crystal & case & method & remark & result \\
\hline
Zr_Co in FM Co(0001) (site depth 4.0 Å) & - & r2SCAN+rVV10 on rescaled rev-vdW-DF2 geometries & the same calculation in rev-vdW-DF2 missed its lab check on pure metals & substitution energy (Zr taken from solid Zr, Co returned to ferromagnetic solid Co) 0.76 eV \\
Mo(100) with one Mo atom 3.0 Å below the surface replaced by Sc & - & BEEF-vdW on rescaled rev-vdW-DF2 geometries & the same calculation in rev-vdW-DF2 missed its lab check on pure metals & substitution energy (Sc taken from solid Sc, Mo returned to solid Mo) -0.21 eV; segregation energy (from the like site 4.6 Å deep, negative if this site is favored) -0.56 eV \\
substitutional Ni on the Ti site 4.5 Å below the Si-terminated C49-TiSi2(021) surface & lattice parameters a < c < b, relaxed Ni sits off-site & BEEF-vdW on rescaled rev-vdW-DF2 geometries & the same calculation in rev-vdW-DF2 missed its lab check on pure metals; the real surface would probably be partly covered by its own adatoms & substitution energy (Ni taken from ferromagnetic solid Ni, Ti returned to solid Ti) 2.50 eV \\
substitutional C at the Ti site 0.4 Å below the Si/Ti-terminated TiSi(210) surface & in the b < c < a setting, C leaves the lattice site during relaxation & rev-vdW-DF2 & this method missed its lab check on pure metals & substitution energy (C taken from gaseous CH4 minus 2 H2, Ti returned to solid Ti) 4.18 eV; segregation energy (from the like site 5.1 Å deep, negative if this site is favored) -1.29 eV \\
Sb in place of one Sc atom 2.6 Å below the Sc-terminated ScSi(010) surface & axes c < a < b & RPBE on rescaled rev-vdW-DF2 geometries & the same calculation in rev-vdW-DF2 missed its lab check on pure metals & substitution energy (Sb taken from gaseous SbH3 minus 3/2 H2, Sc returned to solid Sc) 1.93 eV; segregation energy (from the like site 4.8 Å deep, negative if this site is favored) -0.23 eV \\
substitutional Nb atom in the top layer of Rh(111) & - & BEEF-vdW on rescaled rev-vdW-DF2 geometries & the same calculation in rev-vdW-DF2 missed its lab check on pure metals & substitution energy (Nb taken from solid Nb, Rh returned to solid Rh) -1.53 eV; segregation energy (from the like site 4.3 Å deep, negative if this site is favored) 0.33 eV \\
P substituting for W in amorphous W2C & averaged over sites & r²SCAN & not checked against measurements; a learned potential made the glass & substitution energy (against bulk P and bulk W) 0.61 eV \\
Al-terminated RuAl(100) slab with H substituted at one Al site 5.8 Å below the surface & vacancy formation included, H at the side of the vacancy & rev-vdW-DF2 & this method missed its lab check on pure metals & substitution energy (H taken from gaseous ½ H2, Al returned to solid Al) 3.97 eV \\
Rh in place of one Co atom 2.1 Å below the Al/Co-terminated CoAl(110) surface & - & RPBE on rescaled rev-vdW-DF2 geometries & the same calculation in rev-vdW-DF2 missed its lab check on pure metals & substitution energy (Rh taken from solid Rh, Co returned to ferromagnetic solid Co) -0.86 eV; segregation energy (from the like site 4.1 Å deep, negative if this site is favored) -0.03 eV \\
one Mo atom filling a single Ni vacancy 1.4 Å beneath the Al-terminated (100) facet of NiAl & - & BEEF-vdW on rescaled rev-vdW-DF2 geometries & the same calculation in rev-vdW-DF2 missed its lab check on pure metals; the clean slab may be magnetic & substitution energy (Mo taken from solid Mo, Ni returned to ferromagnetic solid Ni) 1.08 eV \\
W(110) with one W atom 4.4 Å below the surface replaced by Rh & - & RPBE on rescaled rev-vdW-DF2 geometries & the same calculation in rev-vdW-DF2 missed its lab check on pure metals & substitution energy (Rh taken from solid Rh, W returned to solid W) 0.82 eV \\
Nb in place of one Si atom in the top plane of the Mo/Si-terminated tetragonal MoSi2(110) surface & - & rev-vdW-DF2 & this method missed its lab check on pure metals & substitution energy (Nb taken from solid Nb, Si returned to solid Si) 0.29 eV; segregation energy (from the like site 4.5 Å deep, negative if this site is favored) -1.94 eV \\
one Ir atom filling a single W vacancy 5.1 Å beneath the Si-terminated (112) facet of tetragonal-phase WSi2 & - & BEEF-vdW on rescaled rev-vdW-DF2 geometries & the same calculation in rev-vdW-DF2 missed its lab check on pure metals & substitution energy (Ir taken from solid Ir, W returned to solid W) 0.11 eV \\
one Sc atom filling a single Zr vacancy 1.1 Å beneath the Si-terminated (021) facet of ZrSi2 & axes c < a < b & BEEF-vdW on rescaled rev-vdW-DF2 geometries & the same calculation in rev-vdW-DF2 missed its lab check on pure metals & substitution energy (Sc taken from solid Sc, Zr returned to solid Zr) 0.17 eV; segregation energy (from the like site 4.6 Å deep, negative if this site is favored) -0.23 eV \\
Sb substituting for Ta in amorphous Ni50Ta50 & averaged over sites & RPBE on r2SCAN geometries & not checked against measurements; a learned potential made the glass; only 2 sites gave a value & substitution energy (against bulk Sb and bulk Ta) 0.24 eV \\
substitutional magnesium impurity on a host site 2.3 Å below the stepped (10-15) face of ruthenium & - & r2SCAN+rVV10 on rescaled rev-vdW-DF2 geometries & the same calculation in rev-vdW-DF2 missed its lab check on pure metals & substitution energy (Mg taken from solid Mg, Ru returned to solid Ru) 0.30 eV; segregation energy (from the like site 3.9 Å deep, negative if this site is favored) -0.18 eV \\
Ge substituting for one Ni atom at a depth of 1.6 Å in Ni/Si-terminated NiSi(010) & b < a < c setting, Ge relaxes off-site & r2SCAN+rVV10 on rescaled rev-vdW-DF2 geometries & the same calculation in rev-vdW-DF2 missed its lab check on pure metals; metastable, as a structure with a displaced host atom lies lower & substitution energy (Ge taken from solid Ge, Ni returned to ferromagnetic solid Ni) 2.41 eV; segregation energy (from the like site 5.0 Å deep, negative if this site is favored) -0.91 eV \\
substitutional Nb atom in the top layer of Cu(111) & - & r2SCAN+rVV10 on rescaled rev-vdW-DF2 geometries & the same calculation in rev-vdW-DF2 missed its lab check on pure metals & substitution energy (Nb taken from solid Nb, Cu returned to solid Cu) 1.55 eV; segregation energy (from the like site 4.1 Å deep, negative if this site is favored) 0.17 eV \\
Pd substituting for Zr in amorphous ZrB2 & averaged over sites & r²SCAN & not checked against measurements; a learned potential made the glass & substitution energy (against bulk Pd and bulk Zr) 1.82 eV \\
Sb substituting for Ru in amorphous Ru37Ta37N26 & averaged over sites & PBEsol on r2SCAN geometries & not checked against measurements; a learned potential made the glass; only 2 sites gave a value & substitution energy (against bulk Sb and bulk Ru) 0.35 eV \\
Sc in place of one N atom 4.3 Å below the TiN(100) surface & Sc relaxes off the site & BEEF-vdW on rescaled rev-vdW-DF2 geometries & the same calculation in rev-vdW-DF2 missed its lab check on pure metals & substitution energy (Sc taken from solid Sc, N returned to gaseous NH3 minus 3/2 H2) 9.53 eV \\
In substituting for Zr in amorphous Ru50Zr50 & averaged over sites & RPBE on r2SCAN geometries & not checked against measurements; a learned potential made the glass; only 1 site gave a value & substitution energy (against bulk In and bulk Zr) 0.95 eV \\
MnP-type RhSi(011), Si-terminated, with one top-plane Si replaced by Rh & lattice parameters b < a < c & rev-vdW-DF2 & this method missed its lab check on pure metals & substitution energy (Rh taken from solid Rh, Si returned to solid Si) 2.49 eV; segregation energy (from the like site 4.2 Å deep, negative if this site is favored) -0.86 eV \\
Br substituting for one N atom 4.8 Å below the N-terminated (10-11) surface of TaN in the ε phase & - & r2SCAN+rVV10 on rescaled rev-vdW-DF2 geometries & the same calculation in rev-vdW-DF2 missed its lab check on pure metals & substitution energy (Br taken from gaseous HBr minus ½ H2, N returned to gaseous NH3 minus 3/2 H2) 7.88 eV \\
Zr substituting for Ti in amorphous TiSi & averaged over sites & PBEsol on r2SCAN geometries & not checked against measurements; a learned potential made the glass & substitution energy (against bulk Zr and bulk Ti) -0.11 eV \\
Hf substituting for Ti in amorphous Ti42Si8N50 & averaged over sites & PBEsol on r2SCAN geometries & not checked against measurements; a learned potential made the glass & substitution energy (against bulk Hf and bulk Ti) 0.09 eV \\
P on Ta's site in amorphous Ta75Si25 & mean over sites & PBEsol on r2SCAN geometries & not checked against measurements; a learned potential made the glass & substitution energy (against bulk P and bulk Ta) -0.42 eV \\